Calculated properties

Crystal; Symmetry; System; Functional; Remark; Calculated electronic band gap [eV]; measured
ordered AlAs0.25Sb0.75; Cm; under biaxial strain of -1.5% in the (010) plane; PBE0; -; 1.93; -
Zn2SeTe; P3m1; -; PBE0; -; 2.07; ZnSe0.5Te0.5 (alloy, F-43m): band gap = 2.3 eV
gallium(II) sulfide (GaS); P6_3mc; -; PBE+D3(BJ); -; 1.52; GaS (phase not stated): band gap = 2.5 eV (indirect, bulk)
Pb2SrIrO6; Fm-3m; under 12 GPa; PBEsol; -; 0.00; -
LiAg7O4; C2/m; under biaxial strain of +1.5% in the (100) plane; PBE0@PBE; -; 2.02; -
rutile tin dioxide; P4_2/mnm; under biaxial strain of +1.5% in the (110) plane; PBEsol; doubtful: two programs disagree under PBEsol; 0.59; unstrained SnO2 (P42/mnm): band gap = 3.6 eV (bulk)
Ge3Sn3N8; R-3m; +2% biaxial strain in the (11-20) plane; HSE06@PBE; -; 1.34; -
rock-salt SrSe; Fm-3m; at 2 GPa; GW (G0W0 from PBE); -; 3.47; SrSe (NaCl type, Fm-3m) at ambient pressure: band gap = 3.81 eV (single crystal, 2 K, indirect, X conduction band to Γ valence band)
R8 silicon; -; -; PBEsol0; -; 0.65; Si (phase not stated): band gap = 1.1 eV (indirect, bulk)
SrCaHf2O6; I-42m; -; PBE; -; 4.31; -
In6SbAs2P3; P31m; (0001) biaxial strain, ε_∥ = +2%, ε_⊥ = 0; PBE; -; 0.00; -
InBN2; P-3m1; -; PBE; -; 0.00; -
MgHg2S2Se; P3m1; at 2 GPa; r²SCAN+D4; -; 0.28; -
TaO4; P4/mcc; -; r²SCAN; -; 0.00; -
ordered Cd0.5Hg0.5Te; P-4m2; under biaxial strain of +1% in the (100) plane; r²SCAN; -; 0.26; -
HT-clinoenstatite magnesium metasilicate; -; (010) biaxial strain, ε_∥ = +1%, ε_⊥ = 0; HSE06@PBE; -; 6.30; unstrained MgSiO3 (enstatite, Pbca): band gap = 8.8 eV (300 K, normal-incidence specular reflectance)